DFT results

We ran PBEsol on Sc2LaSi6 (P6/mmm) and found that its ΔHf is -0.51 eV/atom.

We ran LAK on CrF3 (R-3c) (remark: doubtful: it includes the strain energy of another functional's geometry) and found that its ΔHf is -3.22 eV/atom. Experimentally, CrF3 (R-3c) has a formation enthalpy of -1159 kJ/mol (hexagonal, 298 K).

When inverse Heusler Ti2CoSi is calculated with SevenNet-l3i5 (machine-learned potential), the ΔHf is -0.40 eV/atom.

We ran r2SCAN on BeGePAs (Cc) and found that its ΔHf is -0.29 eV/atom.

We ran LDA on Mg2Zn3S4Te (R3m) and found that its ΔHf is -0.92 eV/atom.

We ran MS2 on TiRhZn (P-3m1) (remark: doubtful: it includes the strain energy of another functional's geometry) and found that its ΔHf is -0.60 eV/atom.

When Zr6CuP2 (P-62m) is calculated with PET-OMat-S (machine-learned potential), the ΔHf is -0.73 eV/atom.

We ran PET-MAD-S 1.6 (machine-learned potential) on CsRbHfBr4I2 (Cm) and found that its ΔHf is -1.88 eV/atom.

We ran SG4 on LaY2Rh3C6 (C2) (remark: doubtful: it includes the strain energy of another functional's geometry) and found that its ΔHf is -0.32 eV/atom.

We ran r2SCAN on Hf3SnO8 (P-43m) and found that its ΔHf is -3.25 eV/atom.

We ran PBEsol+SOC on Rb2AuH5 (I4mm) (remark: doubtful: it includes the strain energy of another functional's geometry) and found that its ΔHf is -0.20 eV/atom.

When AgCuGa2 (Pmm2) is calculated with BEEF-vdW, the ΔHf is 0.04 eV/atom.